DFT results

Calculations on neutral Sc on the Al site in ScInAlN3 [No. 156] (referenced to the elemental phases, 24 atoms per supercell, biaxial ε∥ = -1.5% in (0001)) with GGA-PBE (remark: doubtful: it includes the strain energy of another functional's geometry) yield a defect formation enthalpy ΔHf of -0.9 eV.